DFT-PBEsol gives the (001) surface plane of rock-salt yttrium mononitride (Fm-3m) (12.1 Å film) an ionisation energy of 3.27 eV.

DFT (LDA) predicts that Mo2Ga5 (P4/mbm) has a density of states within about 0.4 eV of the Fermi energy of 0.499 states/eV per atom.

DFT-PBE predicts that tungsten at the gallium position in ScGaO3 (R3c) (1 in 8) (remark: doubtful) has a largest local spin magnetic moment μ_spin of 1.921 μB.

DFT (LDA) gives a neutral Si-on-Pd antisite (site 1 of 2) in RuCoPd2Si8 (P2/m) (24-atom cell, from the pure elements) a ΔEf of 2.04 eV.

PET-OMat-S (machine-learned potential) gives Ga5AlP3Sb3 (P3m1) a formation enthalpy of -0.22 eV per atom.

HSEsol predicts that the (010) surface plane of TiSiN2O (Cc) (5.8 Å film) has a theoretical minimum vertical band gap of 3.214 eV.

HSE06@PBE gives the (0001) surface plane of corundum-type gallium(III) oxide (6.7 Å film) an ionisation energy of 8.21 eV.

PW91 predicts that the (110) surface of rutile TiO2 (P42/mnm) (13.0 Å film) (remark: doubtful: it includes the strain energy of another functional's geometry) has a surface formation energy of 0.35 J/m^2. When TiO2 (rutile, P42/mnm) is measured, the mean surface energy is 2.2 J/m² (anhydrous surface).

PBEsol+D3 gives antimony at the silicon position (site 1 of 2) in ordered MgSn0.25Ge0.25Si0.5N2 (P1) (1 in 4) a M_tot per cell of 0.926 μB and a largest local spin magnetic moment μ_spin of 0.233 μB.

WC predicts that TaWCo4 (P-6m2) (remark: doubtful: it includes the strain energy of another functional's geometry) has a formation enthalpy of -0.15 eV per atom.

DFT (LDA) gives HfZr2N3 (P-3m1) a density of states within about 0.2 eV of the Fermi energy of 0.292 states/eV per atom.

Stillinger-Weber (force field) gives Zn2CdHgS4 (P-42m) a G_VRH of 27.61 GPa, a Young's modulus (Voigt–Reuss–Hill average) of 73.85 GPa, a maximum zone-centre phonon frequency ω_max of the modelled cell of 445.5 cm^-1, an enthalpy of mixing ΔH_mix from the P-43m end members CdHg3S4 and Zn3CdS4 of 10.84 meV per atom, a Poisson's ratio (Voigt–Reuss–Hill average) of 0.337 and a longitudinal wave velocity of the polycrystalline aggregate of 4.590 km/s.

DFT-PBEsol gives IrPtSi2 (P21/m) a cell parameter a of 5.420 angstrom, a cell length b of 3.550 angstrom, a cell parameter along the c axis of 6.035 angstrom, a volumetric mass density of 12.68 g cm⁻³, a nearest-neighbor distance averaged over all atoms of 2.408 angstrom and a conventional unit cell angle β of 90.63 °.

DFT-PBEsol predicts that the (010) surface plane of ordered W0.5Mo0.5 (Cmmm) (8.9 Å film) has a work function φ of 4.85 eV.

DFT-PBE predicts that the (100) surface plane of ordered Sn0.25Si0.25Ge0.5 (C2/m) (13.7 Å film, hydrogen-capped) (remark: doubtful: the gap is so narrow that the bands may be crossed or inverted) has a theoretical minimum vertical band gap of 0.080 eV.

optB88-vdW predicts that zinc-blende BeS (F-43m) has a volume of 14.5 Å³/atom.